DFT results

r2SCAN gives antisite phosphorus on the indium sublattice neighboring oxygen substituting for phosphorus in ZB InP (charge +3, C3v symmetry, local vibrational mode: the 2nd highest of 5 found about its light atoms, 2-fold degenerate) a fraction of the mode's kinetic energy localized on the defect's P atom of 0.65, a fraction of the mode's kinetic energy localized on the defect's O atom of 0.08, a highest proportion of the mode's vibrational kinetic energy localised on any one of the 3 P neighbours 2.28 Å from the P of the defect of 0.08, a proportion of the mode's vibrational kinetic energy localised on one P neighbour 2.28 Å from the P of the defect (2nd highest of 3 such neighbours) of 0.08 and a fraction of the mode's kinetic energy on one P atom 2.28 Å from the defect P (3rd largest among 3 such atoms) of 0.08. r2SCAN gives nitrogen substituting for oxygen in bixbyite Y2O3 (charge +4, C1 symmetry, local vibrational mode: the 3rd highest of 3, mostly of atoms other than the defect's N) a normalized kinetic energy distribution (KED) weight in the mode for a neighboring O atom 1.36 Å away from the defect's N of 0.45, a normalized kinetic energy distribution (KED) weight in the mode for a neighboring O atom 1.37 Å away from the defect's N of 0.45 and a fraction of the mode's kinetic energy localized on the defect's N atom of 0.06. r2SCAN predicts that beryllium substituting for indium in bixbyite In2O3 (No. 206) (charge -1, C1 symmetry, local vibrational mode: the 2nd highest of 3 found about its light atoms) has a fraction of the mode's kinetic energy localized on the defect's Be atom of 0.56, a normalized kinetic energy distribution (KED) weight in the mode for a neighboring O atom 1.62 Å away from the defect's Be of 0.16, a mode KE fraction on one nearby O of 0.07, a normalized kinetic energy distribution (KED) weight in the mode for a neighboring O atom 1.60 Å away from the defect's Be of 0.06 and a tilt of the defect Be atom's oscillation direction away from ⟨110⟩ of 12 degrees. r2SCAN predicts that phosphorus substituting for germanium neighboring aluminum substituting for germanium in quartz-type GeO2 (charge 0, C1 symmetry, local vibrational mode: the 10th highest of 12, in a phonon gap) has a normalized kinetic energy distribution (KED) weight in the mode for a neighboring O atom 1.50 Å away from the defect's P of 0.17, a mode kinetic energy fraction on O at 1.55 Å from the defect P atom (higher value of 2 such neighbors) of 0.15, a fraction of the mode's kinetic energy localized on the defect's P atom of 0.12, a fraction of the mode's kinetic energy on an O atom 1.55 Å from the defect's P (smaller fraction of 2 such atoms) of 0.10, a normalized kinetic energy distribution (KED) weight in the mode for a neighboring O atom 1.56 Å away from the defect's P of 0.08 and a mode kinetic energy fraction on the larger contributor of 2 nearby Ge atoms of 0.08. r2SCAN gives oxygen in an interstitial position neighboring substitutional silicon in diamond-cubic Ge (at the measured lattice, charge 0, Cs symmetry, local vibrational mode: the highest of 4, shared by the defect's O and Si) a fraction of the mode's kinetic energy localized on the defect's O atom of 0.78, a fraction of the mode's kinetic energy localized on the defect's Si atom of 0.21 and a tilt of the defect O atom's oscillation direction away from ⟨111⟩ of 5 degrees. r2SCAN predicts that hydrogen in an interstitial position neighboring chlorine substituting for oxygen in cuprite Cu2O (charge -2, C1 symmetry, local vibrational mode: the 3rd highest of 3) (remark: the structure may be metastable in r2SCAN) has a fraction of the mode's kinetic energy localized on the defect's H atom of 0.98 and a tilt of the defect H atom's oscillation direction away from ⟨110⟩ of 3 degrees. r2SCAN predicts that Si on Ga's site next to interstitial O in beta-Ga2O3 (C2/m) (charge +1, at a 4-fold site of Ga and a 3-fold site of O, Cs symmetry, local vibrational mode: the 5th highest of 5, mainly a stretch of Si-O) (remark: may lie within the host's longitudinal optical band) has a mode kinetic energy fraction on O at 1.63 Å from the defect Si atom (higher value of 2 such neighbors) of 0.28, a fraction of the mode's kinetic energy on an O atom 1.63 Å from the defect's Si (smaller fraction of 2 such atoms) of 0.27, a fraction of the mode's kinetic energy localized on the defect's O atom of 0.24, a normalized kinetic energy distribution (KED) weight in the mode for a neighboring O atom 1.64 Å away from the defect's Si of 0.12 and a fraction of the mode's kinetic energy localized on the defect's Si atom of 0.04. r2SCAN gives nitrogen substituting for oxygen neighboring nitrogen substituting for oxygen in monoclinic ZrO2 (charge +1, at a 3-fold site of O, C1 symmetry, local vibrational mode: the only one, mainly a stretch of N-N) a kinetic energy distribution (KED) fraction for one of the two N atoms in the defect of 0.50 and a mode kinetic energy fraction on the second of the defect's two N atoms of 0.50. r2SCAN gives a vacant boron site neighboring carbon substituting for arsenic in zinc blende BAs (charge -1, C3v symmetry, local vibrational mode: the 4th highest of 5, in a phonon gap) (remark: the ground state's spin is unsure; another spin is lower in r2SCAN) a fraction of the mode's kinetic energy localized on the defect's C atom of 0.61, a mode KE fraction on one B at 1.63 Å from defect C (max. of 3 values) of 0.10, a kinetic energy fraction of the mode localized on the 2nd largest contributor of the 3 B neighbors at 1.63 Å from the defect C of 0.08, a 3rd largest fractional contribution to the mode kinetic energy among the 3 B neighbors 1.63 Å away from the C of the defect of 0.08 and a tilt of the defect C atom's oscillation direction away from ⟨111⟩ of 9 degrees. r2SCAN gives a vacant hafnium site neighboring silicon substituting for hafnium in baddeleyite-type HfO2 (charge -3, C1 symmetry, local vibrational mode: the 3rd highest of 3, mainly a stretch of O-Si) (remark: may lie within the host's longitudinal optical band) a normalized kinetic energy distribution (KED) weight in the mode for a neighboring O atom 1.66 Å away from the defect's Si of 0.61, a fraction of the mode's kinetic energy localized on the defect's Si atom of 0.21, a normalized kinetic energy distribution (KED) weight in the mode for a neighboring O atom 1.71 Å away from the defect's Si of 0.04 and a normalized kinetic energy distribution (KED) weight in the mode for a neighboring O atom 1.59 Å away from the defect's Si of 0.02. r2SCAN gives a nitrogen interstitial neighboring phosphorus substituting for nitrogen in hexagonal GaN (charge 0, Cs symmetry, local vibrational mode: the 4th highest of 4, in a phonon gap) a kinetic energy fraction of the mode localized on a Ga neighbor at 2.17 Å from the defect P of 0.12, a fraction of the mode's kinetic energy localized on the defect's N atom of 0.07, a kinetic energy fraction of the mode localized on a Ga neighbor at 2.16 Å from the defect P of 0.07, a mode KE fraction on one nearby Ga of 0.06 and a fraction of the mode's kinetic energy localized on the defect's P atom of 0.05. r2SCAN gives a carbon interstitial neighboring a carbon interstitial in C (No. 227) (charge -1, C1 symmetry, local vibrational mode: the 5th highest of 9 found about its light atoms) a fraction of the mode's kinetic energy on one C atom 1.43 Å from the defect C atom of 0.21, a kinetic-energy weight of the mode on the defect C less distant from its closest C of 0.12, a fraction of the mode's kinetic energy on one C atom 1.40 Å from the defect C atom of 0.12, a fraction of the mode's kinetic energy on one C atom 1.28 Å from the defect C atom of 0.08, a fraction of the mode's kinetic energy on one C atom 1.36 Å from the defect C atom of 0.05 and a kinetic-energy share of the mode on the defect's C lying farther from its nearest C neighbour of 0.03. r2SCAN gives silicon substituting for aluminum neighboring carbon substituting for aluminum in α-Al2O3 (No. 167) (charge -1, C1 symmetry, local vibrational mode: the 5th highest of 5, mostly of atoms other than the defect's C and Si) (remark: may lie within the host's longitudinal optical band) a normalized kinetic energy distribution (KED) weight in the mode for a neighboring O atom 1.63 Å away from the defect's Si of 0.37, a normalized kinetic energy distribution (KED) weight in the mode for a neighboring O atom 1.61 Å away from the defect's Si of 0.19, a normalized kinetic energy distribution (KED) weight in the mode for a neighboring O atom 1.60 Å away from the defect's Si of 0.18, a fraction of the mode's kinetic energy localized on the defect's Si atom of 0.04 and a fraction of the mode's kinetic energy localized on the defect's C atom of 0.03. r2SCAN gives nitrogen substituting for selenium neighboring chlorine substituting for selenium in 2H-WSe2 (2H polytype, at the measured lattice, charge 0, C3v symmetry, local vibrational mode: the 3rd highest of 3, mostly of atoms other than the defect's N and Cl, in a phonon gap) a kinetic energy fraction of the mode localized on the larger contributor of the 2 W neighbors at 1.99 Å from the defect N of 0.22, a kinetic energy fraction of the mode localized on the smaller contributor of the 2 W neighbors at 1.99 Å from the defect N of 0.21, a kinetic energy fraction of the mode localized on a W neighbor at 2.00 Å from the defect N of 0.20 and a fraction of the mode's kinetic energy localized on the defect's N atom of 0.02. r2SCAN gives hydrogen in an interstitial position neighboring sodium substituting for calcium in cubic CaF2 (charge 0, C2v symmetry, local vibrational mode: the 3rd highest of 4, a bend or wag of H across its bonds to F and F) a fraction of the mode's kinetic energy localized on the defect's H atom of 0.95, a mode kinetic energy fraction on F at 1.13 Å from the defect H atom (higher value of 2 such neighbors) of 0.02, a fraction of the mode's kinetic energy on an F atom 1.13 Å from the defect's H (smaller fraction of 2 such atoms) of 0.02 and a tilt of the defect H atom's oscillation direction away from ⟨110⟩ of 0 degrees. r2SCAN gives hydrogen in an interstitial position neighboring phosphorus substituting for silicon in zinc blende SiC (3C polytype, charge 0, C3v symmetry, local vibrational mode: the 3rd highest of 4 found about its light atoms, mostly of atoms other than the defect's H and P, 2-fold degenerate, in a phonon gap) (remark: the defect has a further local mode, which wasn't calculated) a squared amplitude of the normalized mass-weighted eigenvector on a nearby C atom (3rd largest value among 3 such atoms) of 0.05. r2SCAN predicts that antisite silicon on the hafnium sublattice neighboring antisite silicon on the hafnium sublattice in hafnon (HfSiO4) (charge +3, C1 symmetry, local vibrational mode: the highest of 4 found about its light atoms, in a phonon gap) (remark: further local modes may be missing) has a normalized kinetic energy distribution (KED) weight in the mode for a neighboring O atom 1.61 Å away from the defect's Si of 0.04, a normalized kinetic energy distribution (KED) weight in the mode for a neighboring O atom 1.68 Å away from the defect's Si of 0.03, a fraction of the mode's kinetic energy on an O atom 1.60 Å from the defect's Si (smaller fraction of 2 such atoms) of 0.03 and a fraction of the mode's kinetic energy on a nearby Si atom (smaller contribution of 2 such atoms) of 0.03. r2SCAN gives beryllium substituting for aluminum neighboring beryllium substituting for aluminum in wurtzite AlN (charge -1, Cs symmetry, local vibrational mode: the only one, in a phonon gap) a mode kinetic energy fraction on the defect Be with the longer nearest-neighbor Be–N distance of 0.19, a mode kinetic energy fraction on N at 1.82 Å from the defect Be atom (higher value of 2 such neighbors) of 0.07, a mode kinetic energy fraction on the larger contributor of 2 nearby Al atoms of 0.07, a fraction of the mode's kinetic energy on a nearby Al atom (smaller contribution of 2 such atoms) of 0.06 and a fraction of the mode's kinetic energy on an N atom 1.82 Å from the defect's Be (smaller fraction of 2 such atoms) of 0.03. r2SCAN gives hydrogen in an interstitial position neighboring a vacant molybdenum site in 2H-MoS2 (No. 194) (2H polytype, at the measured lattice, charge -3, Cs symmetry, local vibrational mode: the 2nd highest of 3, a bend or wag of H across its bond to S) (remark: the structure may be metastable in r2SCAN) a fraction of the mode's kinetic energy localized on the defect's H atom of 0.96, a normalized kinetic energy distribution (KED) weight in the mode for a neighboring S atom 1.35 Å away from the defect's H of 0.03 and an inclination to the c axis of the motion of the hydrogen atom in the defect of 47 degrees. r2SCAN gives hydrogen in an interstitial position neighboring tantalum substituting for hafnium in ordered Hf0.5Zr0.5O2 (No. 7) (polar orthorhombic phase, Hf and Zr in alternate (001) planes, charge -1, C1 symmetry, local vibrational mode: the 2nd highest of 3) a fraction of the mode's kinetic energy localized on the defect's H atom of 0.97. r2SCAN predicts that C on As's site next to Si on Ga's site in zinc-blende GaAs (F-43m) (charge 0, C3v symmetry, local vibrational mode: the 2nd highest of 4, 2-fold degenerate) has a fraction of the mode's kinetic energy localized on the defect's C atom of 0.92 and a fraction of the mode's kinetic energy localized on the defect's Si atom of 0.04. r2SCAN gives hydrogen in an interstitial position neighboring chlorine substituting for sulfur in 2H-WS2 (No. 194) (2H polytype, at the measured lattice, charge 0, Cs symmetry, local vibrational mode: the highest of 6, mainly a stretch of W-H) a fraction of the mode's kinetic energy localized on the defect's H atom of 0.99 and an inclination to the c axis of the motion of the hydrogen atom in the defect of 43 degrees. r2SCAN predicts that boron substituting for magnesium neighboring boron substituting for magnesium in MgO (No. 225) (charge +2, Ci symmetry, local vibrational mode: the 5th highest of 8, mostly of atoms other than the defect's B and B) has a mode kinetic energy fraction on O at 1.42 Å from the defect B atom (higher value of 2 such neighbors) of 0.16, a mode kinetic energy fraction on O at 1.41 Å from the defect B atom (higher value of 2 such neighbors) of 0.16, a fraction of the mode's kinetic energy on an O atom 1.42 Å from the defect's B (smaller fraction of 2 such atoms) of 0.16, a fraction of the mode's kinetic energy on an O atom 1.41 Å from the defect's B (smaller fraction of 2 such atoms) of 0.15, a mode kinetic energy fraction on O at 1.38 Å from the defect B atom (higher value of 2 such neighbors) of 0.15 and a fraction of the mode's kinetic energy on an O atom 1.38 Å from the defect's B (smaller fraction of 2 such atoms) of 0.15. r2SCAN gives Hf on La's site next to interstitial O in hexagonal La2O3 (P-3m1) (charge -1, C3 but nearly C3v symmetry, local vibrational mode: the 4th highest of 4, mainly a stretch of Hf-O) (remark: the structure may be metastable in r2SCAN; may lie within the host's longitudinal optical band) a fractional contribution to the kinetic energy of the mode from one oxygen atom located 3.02 Å from the defect oxygen of 0.07.